- ScRbF4 (P4/mbm), same cell size and shape as RbAlF4: PBE0 computed E_gap 9.71 eV